Simulation summary

Q: What does RPBE on rescaled r2SCAN geometries give for the pair of substitutional Al on the Si site and off-centre substitutional C on the Ni site in Ni1 Si1 (space group Pnma) (MnP type structure, 96-site supercell) (remark: not checked against measurements; may include binding to the vacancy beside C; the interaction reaches far, so further shells and periodic images may matter; only an order of magnitude, with no vibrational entropy)?
A: The base-10 logarithm of the mass-action constant for pair formation at 100 °C (dilute solution, concentrations per host atom) is 3.9 and the base-10 logarithm of the mass-action constant for pair formation at 400 °C (dilute solution, concentrations per host atom) is 2.5.

Q: What does PBEsol on rescaled r2SCAN geometries give for the F-S pair, with F off-centre on a vacant Mo site and S on the Mo site, in Mo (space group Im-3m) (108-site supercell) (remark: not checked against measurements; may include binding to the vacancy beside F; the two sharing one site, which wasn't tried, may be lower; only an order of magnitude, with no vibrational entropy)?
A: The base-10 logarithm of the mass-action constant for pair formation at 100 °C (dilute solution, concentrations per host atom) is 14.8 and the base-10 logarithm of the mass-action constant for pair formation at 400 °C (dilute solution, concentrations per host atom) is 8.1.

Task: estimate the RPBE on rescaled r2SCAN geometries result for the substitutional-interstitial Mn-N pair (Mn on the Ru site) in Ru (space group P63/mmc) (96-site supercell) (remark: not checked against measurements; the functionals find different magnetic states; only an order of magnitude, with no vibrational entropy).
Answer: base-10 logarithm of the mass-action constant for pair formation at 100 °C (dilute solution, concentrations per host atom) 7.8 and base-10 logarithm of the mass-action constant for pair formation at 400 °C (dilute solution, concentrations per host atom) 4.7